{"formula": "MgAl2Si2", "sg": "P-3m1", "xc": "sX-LDA", "calculated band gap Eg [eV]": 0.00}
{"formula": "NbHfAl", "sg": "Imma", "xc": "r2SCAN+SOC", "density of states within about 0.2 eV of the Fermi energy [states/eV per atom]": 0.905}
{"formula": "YNbS4", "sg": "I41/a", "xc": "r2SCAN meta-GGA", "remark": "without LO-TO splitting", "top zone-centre optical mode [1/cm]": 419}
{"formula": "ordered Sn0.5Ge0.5O2", "sg": "Cmmm, #65", "case": "(001) biaxial strain, ε = +1.5%", "xc": "HSE06 hybrid DFT", "calculated Eg (direct) [eV]": 2.753}
{"formula": "ordered Mg0.5Cd0.25Zn0.25O", "sg": "P-4m2, #115", "xc": "WC", "remark": "doubtful: it includes the strain energy of another functional's geometry", "ΔEf [eV atom⁻¹]": -1.93}
{"formula": "CNNbV", "sg": "P-6m2, #187", "xc": "MN15-L", "density of states within about 0.2 eV of the Fermi energy [states/eV per atom]": 0.406, "spin polarization near EF [%]": 3.04, "maximum site-projected spin moment [μ_B]": 1.059}
{"formula": "RhSi2Ta2", "sg": "P4/mbm, #127", "xc": "GGA-PBEsol", "density of states within about 0.2 eV of the Fermi energy [states/eV per atom]": 0.593, "G_VRH [GPa]": 104.0, "modulus of elasticity (Hill average) [GPa]": 271.7, "C11 [GPa]": 368.2, "C12 [GPa]": 155.2, "C13 [GPa]": 196.5}
{"formula": "HfNbO4", "sg": "I-4m2, #119", "case": "at 4 GPa", "xc": "GGA-PBEsol", "volume per atom [Å³ per atom]": 13.1}